Simulation summary

1. Mg2RuO4 (P4_122): r2SCAN modulus of elasticity in shear 67.3 GPa, Young modulus 177 GPa, ν 0.32, mass per unit volume 4.69 g/cm3, B 163 GPa, universal elastic anisotropy index 0.42
2. Mg3Cu4Al7 (C2/m): r2SCAN modulus of elasticity in shear 43.3 GPa, Young modulus 112 GPa, ν 0.29, mass per unit volume 3.81 g/cm3, B 88.6 GPa, universal elastic anisotropy index 0.25
3. mazorite (Ba3(PO4)2): r2SCAN modulus of elasticity in shear 37.3 GPa, Young modulus 96.9 GPa, ν 0.30, mass per unit volume 5.22 g/cm3, B 80.3 GPa, universal elastic anisotropy index 0.50 [experiment: density = 5.25 g/cm³]
4. Cr3Rh (Pm-3n): r2SCAN modulus of elasticity in shear 82.0 GPa, Young modulus 200 GPa, ν 0.22, mass per unit volume 8.04 g/cm3, B 120 GPa, universal elastic anisotropy index 0.34
5. Ac2O3 (P-3m1): r2SCAN modulus of elasticity in shear 40.0 GPa, Young modulus 107 GPa, ν 0.33, mass per unit volume 9.09 g/cm3, B 102 GPa, universal elastic anisotropy index 2.0 [experiment: density = 9.19 g/cm³ (printed as specific gravity)]
6. Sr5Zn2Bi (I4/mcm): r2SCAN modulus of elasticity in shear 8.2 GPa, Young modulus 22.2 GPa, ν 0.35, mass per unit volume 4.45 g/cm3, B 24.7 GPa, universal elastic anisotropy index 19
7. ZnGaAlTeSe3 (P1): r2SCAN+rVV10 modulus of elasticity in shear 26.1 GPa, Young modulus 65.4 GPa, ν 0.25, mass per unit volume 4.92 g/cm3, B 43.8 GPa, universal elastic anisotropy index 1.0
8. HfNbMn2 (I4/mmm): r2SCAN modulus of elasticity in shear 70.0 GPa, Young modulus 175 GPa, ν 0.25, mass per unit volume 9.30 g/cm3, B 116 GPa, universal elastic anisotropy index 0.79
9. Sr3Fe2GeO9 (P-3m1): r2SCAN+U modulus of elasticity in shear 108 GPa, Young modulus 264 GPa, ν 0.23, mass per unit volume 5.77 g/cm3, B 161 GPa, universal elastic anisotropy index 0.10
10. Zr6ZnSb2 (P-62m): r2SCAN modulus of elasticity in shear 65.5 GPa, Young modulus 165 GPa, ν 0.26, mass per unit volume 7.20 g/cm3, B 115 GPa, universal elastic anisotropy index 0.15
11. SrFe4Al8 (I4/mmm): r2SCAN modulus of elasticity in shear 76.5 GPa, Young modulus 181 GPa, ν 0.19, mass per unit volume 4.38 g/cm3, B 96.2 GPa, universal elastic anisotropy index 0.37
12. ordered Cd0.5Zn0.5O (P2_1): r2SCAN modulus of elasticity in shear 23.6 GPa, Young modulus 65.1 GPa, ν 0.38, mass per unit volume 6.96 g/cm3, B 49.2 GPa, universal elastic anisotropy index 23
13. VSb4O12 (P1): r2SCAN+U modulus of elasticity in shear 78.4 GPa, Young modulus 194 GPa, ν 0.24, mass per unit volume 5.94 g/cm3, B 120 GPa, universal elastic anisotropy index 0.83
14. GeO (Pca21): r2SCAN+rVV10 modulus of elasticity in shear 20.9 GPa, Young modulus 48.5 GPa, ν 0.16, mass per unit volume 4.67 g/cm3, B 21.5 GPa, universal elastic anisotropy index 3.2
15. NiPd3As8 (R-3): r2SCAN modulus of elasticity in shear 64.7 GPa, Young modulus 165 GPa, ν 0.28, mass per unit volume 7.66 g/cm3, B 123 GPa, universal elastic anisotropy index 0.61
16. Sr7Y6SeF30 (R-3): r2SCAN modulus of elasticity in shear 47.1 GPa, Young modulus 121 GPa, ν 0.28, mass per unit volume 5.01 g/cm3, B 93.5 GPa, universal elastic anisotropy index 0.16
17. Au4In2SnSb (Fmmm): r2SCAN modulus of elasticity in shear 14.1 GPa, Young modulus 40.0 GPa, ν 0.42, mass per unit volume 11.4 g/cm3, B 78.0 GPa, universal elastic anisotropy index 13
18. BiMnIn2Se6 (C2/c): r2SCAN+rVV10 modulus of elasticity in shear 13.8 GPa, Young modulus 37.9 GPa, ν 0.37, mass per unit volume 5.93 g/cm3, B 48.6 GPa, universal elastic anisotropy index 3.3
19. LaB2C (R-3m): r2SCAN modulus of elasticity in shear 103 GPa, Young modulus 249 GPa, ν 0.21, mass per unit volume 5.52 g/cm3, B 141 GPa, universal elastic anisotropy index 0.31
20. Cs2KCrF6 (Fm-3m): r2SCAN+U modulus of elasticity in shear 20.6 GPa, Young modulus 52.8 GPa, ν 0.28, mass per unit volume 4.30 g/cm3, B 40.9 GPa, universal elastic anisotropy index 0.42
21. Ru2ZrGa (P4/mmm): r2SCAN modulus of elasticity in shear 86.7 GPa, Young modulus 228 GPa, ν 0.32, mass per unit volume 9.87 g/cm3, B 206 GPa, universal elastic anisotropy index 0.14
22. K4MgW3O12 (P-1): r2SCAN modulus of elasticity in shear 13.9 GPa, Young modulus 35.7 GPa, ν 0.28, mass per unit volume 4.36 g/cm3, B 24.8 GPa, universal elastic anisotropy index 1.2
23. Pd3Cu3Al2 (Pmmm): r2SCAN modulus of elasticity in shear 65.3 GPa, Young modulus 174 GPa, ν 0.33, mass per unit volume 8.83 g/cm3, B 169 GPa, universal elastic anisotropy index 1.1
24. BaSrPd4In2 (P-6m2): r2SCAN modulus of elasticity in shear 21.7 GPa, Young modulus 57.0 GPa, ν 0.31, mass per unit volume 7.33 g/cm3, B 46.4 GPa, universal elastic anisotropy index 1.0
25. CoFeP4O12 (C2/c): r2SCAN+U modulus of elasticity in shear 31.5 GPa, Young modulus 81.6 GPa, ν 0.30, mass per unit volume 3.30 g/cm3, B 63.6 GPa, universal elastic anisotropy index 0.35
26. Ca2Ga2Si (C2/m): r2SCAN modulus of elasticity in shear 40.5 GPa, Young modulus 96.7 GPa, ν 0.19, mass per unit volume 3.54 g/cm3, B 51.5 GPa, universal elastic anisotropy index 0.47
27. YFeC2 (Cc): r2SCAN modulus of elasticity in shear 97.7 GPa, Young modulus 244 GPa, ν 0.25, mass per unit volume 5.69 g/cm3, B 161 GPa, universal elastic anisotropy index 0.24
28. Ca2PtIn3 (P63/mmc): r2SCAN modulus of elasticity in shear 39.5 GPa, Young modulus 99.0 GPa, ν 0.25, mass per unit volume 7.31 g/cm3, B 66.9 GPa, universal elastic anisotropy index 0.16
29. SrAu6Ga (R-3m): r2SCAN modulus of elasticity in shear 13.9 GPa, Young modulus 39.8 GPa, ν 0.43, mass per unit volume 12.7 g/cm3, B 90.4 GPa, universal elastic anisotropy index 10
30. KHgSbS3 (C2/c): r2SCAN+rVV10 modulus of elasticity in shear 11.1 GPa, Young modulus 28.6 GPa, ν 0.28, mass per unit volume 4.80 g/cm3, B 21.2 GPa, universal elastic anisotropy index 1.3
31. Sc4C2SbSe (P-6m2): r2SCAN modulus of elasticity in shear 74.5 GPa, Young modulus 184 GPa, ν 0.23, mass per unit volume 4.88 g/cm3, B 114 GPa, universal elastic anisotropy index 0.01
32. IrVTe4 (Cm): r2SCAN+rVV10 modulus of elasticity in shear 21.0 GPa, Young modulus 54.1 GPa, ν 0.29, mass per unit volume 8.26 g/cm3, B 37.4 GPa, universal elastic anisotropy index 2.7